Calculated properties

1. monoclinic zirconium dioxide, Y-on-Zr substitution neighboring a La-on-Zr substitution: r²SCAN trap level Et − Ev (2-/0) 0.33 eV
2. Fe1 S5 Ta2 in Cmcm, orthorhombic: r2SCAN+rVV10 calculated electronic band gap of a single layer 0.10 eV, calculated smallest direct gap of the isolated layer 0.12 eV, calculated monolayer band gap with spin-orbit coupling 0.09 eV
3. Na1 O8 Pr1 Se2 in P-1, triclinic, interstitial O: HSE (remark: 4f levels left out) trap level Et − Ev (2-/-) 3.30 eV, trap depth Ec − Et (2-/-) 2.48 eV
4. gallium phosphide, B hopping between interstitial positions, zinc-blende, singly negative: RPA+ on r2SCAN's orbitals Em (3D) 0.78 eV
5. tetragonal scheelite BVO(001) surface, outermost layer 2 O, subsurface BiV, from the bulk band edges: HSE EA 4.63 eV
6. Nb2 O8 Zn1 Zr1 in P2, monoclinic, Al-on-Zr substitution, in the growth that favours it most: r2SCAN with HSE06 band edges (remark: further charges may be stable) formation energy for EF in the middle of the band gap 0.37 eV
7. Mg4P6N12S in I-43m, interstitial N, in the growth that favours it most: r2SCAN with HSE06 band edges formation energy E_f of the defect with charge +1 for a Fermi level at the top of the valence band 2.68 eV, formation energy E_f of the defect with charge 0 for a Fermi level at the top of the valence band 4.45 eV, formation energy E_f of the defect with charge -1 for a Fermi level at the top of the valence band 7.87 eV, formation energy E_f of the defect with charge -2 for a Fermi level at the top of the valence band 13.86 eV, formation energy E_f of the defect with charge -3 for a Fermi level at the top of the valence band 18.41 eV
8. Ge3 Se4(001) surface in C2/m, monoclinic, outermost layer Ge, subsurface Se: r²SCAN work function φ 4.76 eV